Au1 In2 Pd2 (P4/mbm), (100) surface plane, film 3.7 angstroms in thickness | WC | calculated band gap: 0.00 eV